formula	system	method	remark	initial-state Si 2p binding-energy shift caused by the defect (one atom 3.1 Å from the defect's centre) [eV]	initial-state Si 2p binding-energy shift caused by the defect (one atom 3.2 Å from the defect's centre) [eV]	initial-state Si 2p binding-energy shift caused by the defect (one atom 3.3 Å from the defect's centre) [eV]	initial-state Si 2p binding-energy shift caused by the defect (one atom 3.4 Å from the defect's centre) [eV]	initial-state O 1s binding-energy shift caused by the defect (one atom 3.6 Å from the defect's centre) [eV]	initial-state O 1s binding-energy shift caused by the defect (one atom 3.7 Å from the defect's centre, the lower in value of 2 sorts there) [eV]
Si(110) with an overlayer of SiO₂ (model 2)	Si dangling bond (backed by three O) (charge +1; 3.2 Å into the amorphous SiO2 from the interface; nearest its centre are Si at 0.0 Å, O at 1.6 Å and O at 1.6 Å) in a stack	PBEsol on HSE06 geometries	atoms' shifts narrowly missed their lab check; one small model of the interface	0.69	0.66	0.84	1.73	0.61	0.99